{"formula": "HfCp(NMe2)3 adsorbed on bare GaN(10-10)", "case": "coverage 0.55 per nm², intact", "xc": "r2SCAN+rVV10", "remark": "partly dissociated, with a bond stretched by over 18%; at best metastable, as a reacted form is lower in r2SCAN+rVV10", "shortest Hf-N bond length between adsorbate and surface [Å]": 2.21, "shortest N-Ga bond length between adsorbate and surface [Å]": 1.95, "largest Δr(Hf–N) upon adsorption [Å]": 0.492, "largest Δr(Hf–C) upon adsorption [Å]": 0.114, "largest Δr(C–N) upon adsorption [Å]": 0.040}